Within r2SCAN+rVV10//rev-vdW-DF2, the reaction Ru(C2H5)Cp(CO)2* → Ru(C2H5)Cp(CO)* + CO* on Ru(10-15) precovered with 4.1 C2H5 per nm² (periodic surface cell of 1.69 square nanometres) (remark: the same calculation in rev-vdW-DF2 missed its lab check on clean surfaces' barriers; any barrier to entering the layer is left out) is found to have an energy of the activated complex relative to the reactant in the gas phase of -2.28 eV.